Computed values

Crystal, Case, Functional, Remark, "q(EF = E_VBM), In0.5Ga0.5As [e]", Charge state with the lowest formation energy for EF at the CBM of In0.5Ga0.5As [e]
interstitial H near the interface of Al2O3 on As-terminated In0.5Ga0.5As(001), "In0.5Ga0.5As side, 1.2 Å from interface 2, where Al2O3 meets the lower As-terminated (001) surface of In0.5Ga0.5As, binds to 1 As in charge state +1 and to 1 As in charge state -1", TASK, one site in one model; shallow levels aren't counted; includes a wider rearrangement of the stack, 1, -1